| crystal | symmetry | case | functional | remark | nearest-neighbor Ru-F distance (charge state +1) [Å] | Ru displacement from the ideal lattice site, charge state +1 [Å] | nearest-neighbor Ru-F distance (charge state 0) [Å] | Ru displacement from the ideal lattice site, charge state 0 [Å] | nearest-neighbor Ru-F distance (charge state -1) [Å] | Ru displacement from the ideal lattice site, charge state -1 [Å] |
|---|---|---|---|---|---|---|---|---|---|---|
| rutile MgF2 | P42/mnm | Ru on Mg's site | DFT (r2SCAN) | this charge state isn't settled | 1.99 | 0.01 | 2.08 | 0.01 | 2.23 | 0.00 |